Task: estimate the r2SCAN result for As(Te) in CaTe2 (Pa-3) (substituted fraction x = 1/16).
Answer: lattice constant a 7.554 Å, mean distance from the doped site to its nearest neighbour 2.555 Å and change in volume per atom -1.081 %

Task: estimate the PBEsol result for neutral V(F) (next to 1 Ca, 6 F and 3 Pb) in CaPbF4 (R-3m) (biaxial ε∥ = -1% in (0001) ({111} in cubic indices), 24 atoms/cell).
Answer: mean outward shift of the defect site's first shell of neighbours -0.021 Å and largest shift of a host atom 0.234 Å